First-principles data

Compound, Symmetry, Method, Resistivity at 300 K [μΩ cm]
intermetallic ZrMoZn4, F-43m, r²SCAN, 44.5
intermetallic MgHf2Sn, P4/mmm, r²SCAN, 22.0